rhombohedral NiCoHfSi₃ (space group R3m, #160), at 8 GPa; HSE06; density of electronic states g(E) within roughly 0.2 eV on either side of the Fermi level 0.255 states/eV per atom